formula & symmetry & theory & result \\
\hline
cubic SnNiAgSc & F$\bar{4}$3m & MS2 & DOS within ~0.2 eV of E$_F$ 0.402 states/eV per atom; average band velocity magnitude at E$_F$ 4.628 10⁵ m/s \\
InGa5P6 & P3m1 & r2SCAN & calculated VBM–CBM gap 1.27 eV \\